First-principles data

α-cristobalite SiO2(101) with 4.9 single silanols per nm², O atom (in C5H15N2O3Sn; bonded to O and Sn) of the adsorbed product of the step O-SnMe(NMe2)2* + O3 → O-Sn(NMe2)2(OOOMe)* (earlier: SnMe(NMe2)3 binds at O-H and loses NMe2 as HNMe2), coverage 0.61 per nm²; r²SCAN ΔSCF on r²SCAN+rVV10 geometries (remark: not checked against measurements; the product may have lower forms); O 1s initial-state shift vs O bound to O in gaseous O3: -1.27 eV
Ga2O3 with an amorphous structure, Ga atom (bonded to 4 O; to 5 O without the defect; 2.78 Å from the defect) at interstitial H (charge -1; as a hydroxyl; nearest metals Ga at 2.4 Å, Ga at 2.6 Å, Ga at 2.6 Å, Ga at 2.7 Å and Ga at 2.8 Å); DFT (r2SCAN) (remark: such values missed their lab check; a learned potential made the glass; metals trap two of the electrons; includes a lasting rearrangement of the glass); ⁷¹Ga C_Q: 7.9 MHz; asymmetry parameter of the nuclear quadrupole interaction: 0.46